Task: estimate the DFT (r2SCAN) result for trigonal B2C33OSi36 [P31m].
Answer: mean atomic volume 10.5 Å³ per atom

Q: What does DFT (r2SCAN) give for the (201) surface of orthorhombic Pt-Zn compound Pt2Zn [Pmma]?
A: The vacuum work function is 5.11 eV.

Task: estimate the DFT (r2SCAN) result for the (20-3) surface of monoclinic Ho-Pt compound Ho3Pt2 [C2/m].
Answer: surface energy 1.04 J m⁻²

Q: What does the study of doping limits (r²SCAN+rVV10, against HSE06's band edges) give for monoclinic ordered WSe1.5S0.5 [Cm]?
A: The n-type doping limit below the CBM is -0.87 eV and the VBM-referenced Fermi energy at the hole-doping limit is -1.72 eV.